Computed values

r²SCAN gives Nb2Ni11Ga7 (P-3m1) a ρ of 8.87 g/cc, an energy relative to competing phases of 37 meV per atom, a cohesive energy of 4.55 eV atom⁻¹ and a density of states at the Fermi energy of 0.60 per eV per atom. r²SCAN predicts that TaO5P (P4/n) has a ρ of 5.84 g/cc, an energy relative to competing phases of 20 meV per atom and a cohesive energy of 6.44 eV atom⁻¹. r2SCAN+rVV10 predicts that Cd2Cl3 (C2/m) has a ρ of 4.21 g/cc, an energy relative to competing phases of 36 meV per atom and a cohesive energy of 2.57 eV atom⁻¹. r2SCAN+rVV10 predicts that CdHgGeTe4 (I-4) has a ρ of 6.50 g/cc, an energy relative to competing phases of 1 meV per atom and a cohesive energy of 2.52 eV atom⁻¹. r²SCAN predicts that CsB3H8 (Cmc21) has a ρ of 2.04 g/cc, an energy relative to competing phases of 48 meV per atom and a cohesive energy of 3.44 eV atom⁻¹. r2SCAN+rVV10 predicts that SrKSbO3 (R3m) has a ρ of 4.16 g/cc and a cohesive energy of 4.48 eV atom⁻¹. r²SCAN gives RuVAs (P-62m) a ρ of 8.59 g/cc, an energy relative to competing phases of 30 meV per atom, a cohesive energy of 5.05 eV atom⁻¹ and a density of states at the Fermi energy of 0.56 per eV per atom. r2SCAN+rVV10 predicts that Bi2YO4I (P4/mmm) has a ρ of 7.97 g/cc, an energy relative to competing phases of -68 meV per atom and a cohesive energy of 4.94 eV atom⁻¹. r²SCAN predicts that PdCaAs (P-6m2) has a ρ of 5.78 g/cc, an energy relative to competing phases of -31 meV per atom, a cohesive energy of 4.08 eV atom⁻¹ and a density of states at the Fermi energy of 0.42 per eV per atom. PBEsol gives olivine-type Ca2SiS4 a ρ of 2.33 g/cc. r²SCAN predicts that Pb2In8Pt (P4/mmm) has a ρ of 8.67 g/cc, a cohesive energy of 2.89 eV atom⁻¹ and a density of states at the Fermi energy of 0.432 per eV per atom. r2SCAN+rVV10 predicts that SnClF (P21/m) has a ρ of 4.24 g/cc, an energy relative to competing phases of 20 meV per atom and a cohesive energy of 3.72 eV atom⁻¹. r²SCAN predicts that BiRuZr (F-43m) has a ρ of 10.05 g/cc, an energy relative to competing phases of 123 meV per atom, a cohesive energy of 5.11 eV atom⁻¹ and a density of states at the Fermi energy of 1.28 per eV per atom. r²SCAN gives AlWB MAB phase a ρ of 10.65 g/cc, an energy relative to competing phases of -19 meV per atom, a cohesive energy of 6.24 eV atom⁻¹ and a density of states at the Fermi energy of 0.19 per eV per atom. r2SCAN+D4 predicts that LiAs (P3221) has a ρ of 3.81 g/cc and a density of states at the Fermi energy of 0.003 per eV per atom. Experimentally, LiAs (monoclinic, P21/c) has a density of 3.77 g/cm³ (X-ray). r2SCAN+rVV10 gives SbIO6 (R3) a ρ of 5.20 g/cc, an energy relative to competing phases of 101 meV per atom and a cohesive energy of 3.36 eV atom⁻¹.